{"formula": "AlIn₂Sb₃", "sg": "P1", "case": "point defect Ge_{Al}, site fraction 1/6", "xc": "HSE12s", "density of states within about 0.4 eV of the Fermi level [states/eV per atom]": 0.345}